Computed values

When CuAl<sub>2</sub>PSe<sub>2</sub> (space group F222, No. 22) is calculated with PBEsol (remark: doubtful: it relaxed to a cell whose proportions differ from the given one's by over 8%), the volume is 21.1 Å³ per atom.
We ran PBEsol on the Zn<sub>Na</sub>[0] defect in NaZnP (space group P6<sub>3</sub>/mmc, No. 194) (24-atom supercell, referenced to the pure elements) and found that its formation energy is 2.22 eV.
We ran GW (G₀W₀@r²SCAN) on Cs2CoS2F (space group P-3m1) and found that its calculated widest gap near the Fermi level is 1.723 eV and its calculated gap between filled and empty levels is 1.723 eV.
We ran SevenNet-0 (machine-learned potential) on SrZnO<sub>2</sub> (space group Cmcm, No. 63) and found that its formation energy is -2.11 eV per atom.
When Ti<sub>5</sub>Mo (space group P-1, No. 2) is calculated with PBEsol, the volume is 16.2 Å³ per atom.
We ran r2SCAN on a Ti<sub>4</sub>SnN<sub>2</sub>O(11-20) slab (space group P-6m2, No. 187) (t<sub>film</sub> = 7.6 Å) and found that its surface energy is 1.84 J/m².
We ran r2SCAN on the V<sub>Ca</sub>[0] defect in NaCaCoH<sub>6</sub> (space group F-43m, No. 216) (36 atoms per supercell) and found that its net spin moment of the cell is 2 μB and its largest spin moment on one atom is 0.577 μB.
When a CaMnSb<sub>2</sub>(101) slab (space group P4/nmm, No. 129) (t<sub>film</sub> = 7.9 Å) is calculated with MACE-MPA-0 (machine-learned potential) (remark: not the ground state), the surface energy is 0.48 J/m².
When a thin film exposing the (100) face of Nb<sub>3</sub>W<sub>4</sub>Mo<sub>4</sub> (~14 Å thick, indexed on the ordered crystal's axes, outermost W replaced by Ta) is calculated with r2SCAN, the density of states within about 0.2 eV of the Fermi level is 0.748 states/eV per atom.
When In5Sb3S3 (space group Pmm2) is calculated with HSE06, the lattice constant a is 4.392 Å, the lattice constant b is 13.12 Å, the lattice constant c is 6.364 Å, the density is 4.689 g/cm³, the mean distance to the nearest neighbour is 2.575 Å and the mean distance from Sb to its 4 nearest neighbours is 2.801 Å.
When an Y<sub>3</sub>Rh<sub>2</sub>NiIn<sub>3</sub>(10-10) slab (space group P-62m, No. 189) (t<sub>film</sub> = 12.8 Å) is calculated with PBEsol, the surface energy is 1.49 J/m².
When the Ag<sub>Sn</sub> defect in CaSn<sub>2</sub>Br<sub>6</sub> (space group C2/m, No. 12) (1 in every 6 substituted) is calculated with rVV10 (remark: doubtful), the substitution energy is 1.73 eV.
We ran rMS-RPBEl on a VW<sub>2</sub>GeSi<sub>5</sub>(110) slab (space group I4mm, No. 107) (t<sub>film</sub> = 6.8 Å) (remark: doubtful: it includes the strain energy of another functional's geometry) and found that its surface energy is 2.29 J/m².
We ran BLYP on Co2PdNi (space group I-4m2) (remark: doubtful: it includes the strain energy of another functional's geometry) and found that its formation energy is 0.11 eV per atom.
When the Co<sub>Ru</sub> defect in YRuIn<sub>3</sub> (space group Pm-3m, No. 221) (1 in every 6 substituted) is calculated with PBEsol (remark: doubtful), the substitution energy is 0.49 eV.
When a Ti<sub>3</sub>MoRh<sub>2</sub>(110) slab (space group P4/mmm, No. 123) (t<sub>film</sub> = 4.4 Å) is calculated with PBEsol, the surface energy is 2.31 J/m².
When a Zr<sub>2</sub>Nb<sub>2</sub>C<sub>3</sub>(11-20) slab (space group R-3m, No. 166) (t<sub>film</sub> = 8.0 Å) is calculated with HSE06 (remark: doubtful: it includes the strain energy of another functional's geometry), the surface energy is 2.88 J/m².
When WC-type MoN (space group P-6m2) is calculated with PBEsol+DMFT, the largest lasting moment of a d shell in the paramagnet is 0.060 μB and the largest instantaneous moment of a d shell is 1.698 μB.
We ran SCAN0 on the Ta<sub>Mg</sub> defect in MgCN<sub>2</sub> (space group R-3m, No. 166) (1 in every 16 substituted) and found that its calculated widest gap near the Fermi level is 3.136 eV, its calculated gap between filled and empty levels is 2.651 eV, its net spin moment of the cell is 3 μB and its largest spin moment on one atom is 1.909 μB.
When LaYTaNbO<sub>8</sub> (space group C2, No. 5) is calculated with PBEsol (remark: doubtful), the mean electron effective mass is 2.38 electron masses.
We ran HSE06 on a Co<sub>3</sub>Ni<sub>2</sub>Ag(11-20) slab (space group P-6m2, No. 187) (t<sub>film</sub> = 5.1 Å) (remark: doubtful: the cells may be in different spin or electronic states, so their differences needn't come from the stated change) and found that its net magnetic moment is 1.33 μB per atom.
When the Se<sub>Pd</sub>[0] defect in PdBiSe (space group P3m1, No. 156) (27 atoms per supercell) is calculated with HSE06, the density of states within about 0.4 eV of the Fermi level is 0.358 states/eV per atom.
When the Ga<sub>Ge</sub> defect (site 2 of 2) in SiGe<sub>2</sub>N<sub>4</sub> (space group P2<sub>1</sub>/m, No. 11) (1 in every 8 substituted) is calculated with r2SCAN, the lattice constant a is 7.929 Å, the lattice constant b is 3.018 Å, the lattice constant c is 7.916 Å, the mean distance from the doped site to its 4 nearest neighbours is 1.887 Å and the change in volume per atom is 0.957 %.
When Cd substituting for Zn in Y2Pd4ZnSi3 (space group P-4m2) (1 in 4) is calculated with PBEsol, the density of states within about 0.4 eV of the Fermi level is 0.554 states/eV per atom.
When the (100) surface of U2Ir2Sn (space group P4/mbm) (11.4 Å film) is calculated with BEEF-vdW, the density of states within about 0.2 eV of the Fermi level is 1.907 states/eV per atom, the spin polarisation near the Fermi level is 64.80 % and the largest spin moment on one atom is 2.394 μB.
When the Sc<sub>Ag</sub> defect in chalcopyrite AgInSe<sub>2</sub> (space group I-42d, No. 122) (1 in every 10 substituted) is calculated with r2SCAN, the lattice constant a is 6.153 Å, the lattice constant c is 12.04 Å, the mean distance from the doped site to its 4 nearest neighbours is 2.621 Å and the change in volume per atom is 1.497 %.
We ran r2SCAN on the V<sub>Sb</sub>[0] defect (site 2 of 3) in Ca<sub>2</sub>Rh<sub>3</sub>CuSb<sub>4</sub> (space group P-4m2, No. 115) (30-atom supercell, referenced to the pure elements) and found that its formation energy is 1.67 eV.
We ran optB86b-vdW on the (101) surface of Ba4CuZn (space group P4/mmm) (11.5 Å film) and found that its density of states within about 0.2 eV of the Fermi level is 1.067 states/eV per atom.
We ran GAM on Y substituting for Sc (site 3 of 3) in Sc5S6 (space group C2/m) (1 in 15) and found that its density of states within about 0.4 eV of the Fermi level is 0.447 states/eV per atom.
When the Sb<sub>Mn</sub> defect in MnIn<sub>2</sub>GeO<sub>6</sub> (space group R3, No. 146) (1 in every 4 substituted) is calculated with LDA (remark: doubtful: the moment doesn't fit the electron count, so bands are partly filled on this k-mesh), the net spin moment of the cell is 14.94 μB and the largest spin moment on one atom is 4.733 μB.
When Sn<sub>7</sub>Ge<sub>2</sub>Si<sub>5</sub> (space group Imm2, No. 44) is calculated with r²SCAN+SOC, the density of states within about 0.4 eV of the Fermi level is 0.097 states/eV per atom.
When La<sub>3</sub>Rh<sub>4</sub>Ga<sub>2</sub> (space group C2/m, No. 12) is calculated with SOGGA, the calculated band gap is 0.00 eV.